Simulation summary

W3MoSe4S4 in P-6m2
functional: r²SCAN+rVV10
mean Bader charge (W): 1.26 e
mean Bader charge (Mo): 1.33 e
mean Bader charge (Se): -0.57 e
mean Bader charge (S): -0.71 e